First-principles data

Calculations on an O atom (bonded to 2 In and 1 Ga; 3.57 Å from the defect) at interstitial H (charge -1; as H on metal; nearest metals Zn at 1.6 Å, Ga at 1.8 Å, Ga at 2.7 Å, In at 3.1 Å and Ga at 3.3 Å) in amorphous-phase InGaZnO4 with HSE06 on r2SCAN geometries (remark: such values missed their lab check; a learned potential made the glass; usually not the lowest form at this charge) yield an oxygen-17 quadrupolar coupling C_Q of 4.79 MHz.